{"formula": "ZrF4", "sg": "#84", "measured": "ZrF4 (monoclinic, C2/c): refractive index = 1.59 (at 589 nm)", "xc": "r2SCAN, of the electrons alone, at long wavelengths", "index of refraction (n)": 1.646, "birefringence magnitude": 0.003}
{"formula": "Al2GeSe3Br2", "sg": "P-3m1", "xc": "r2SCAN+D4", "V/N [Å^3/atom]": 27.8}
{"formula": "Pb2BiI", "sg": "#166", "xc": "r2SCAN+rVV10", "V/N [Å^3/atom]": 36.8}
{"formula": "WS2", "sg": "R-3m", "case": "gap: HSE06, wavelength: 589, thickness: 500", "xc": "r2SCAN+D4 with independent particles and HSE06's gap, at 589 nm", "real part of the refractive index at 589 nm (provided the direct gap exceeds the photon energy)": 3.74, "birefringence Δn at 589 nm for a photon energy below the direct gap": 1.277}
{"formula": "MgPt2In4", "sg": "#123", "xc": "DFT-PBE", "formation energy [eV per atom]": -0.37}
{"formula": "LuH", "sg": "#166", "xc": "DFT-PBEsol", "formation energy [eV per atom]": -0.46}
{"formula": "rock-salt AgI", "measured": "AgI (phase not stated): electronic permittivity = 4.9", "xc": "DFT-r2SCAN", "optical dielectric constant": 6.45, "wavenumber of the lowest optical phonon at the Γ point [1/cm]": 58, "highest phonon frequency at Γ with the non-analytical term correction [1/cm]": 96, "vibrational frequency of silver moving in phase with its own copies [1/cm]": 54}
{"formula": "ZnSiSbAs", "sg": "#9", "xc": "r2SCAN+rVV10", "V/N [Å^3/atom]": 24.0}
{"formula": "Na4CaP2", "sg": "R-3m", "xc": "DFT-HSE06", "calculated VBM–CBM gap [eV]": 1.63}
{"formula": "TlBiSe2", "sg": "#166", "xc": "DFT-HSE06", "calculated VBM–CBM gap [eV]": 0.60}
{"formula": "NaAlTe2", "sg": "#140", "xc": "r2SCANh", "calculated direct gap Eg^dir [eV]": 2.29, "theoretical density [g cm⁻³]": 4.32}
{"formula": "LuBr3", "sg": "#194", "xc": "HSE06+D3", "magnetization M [μB/atom]": 0.00}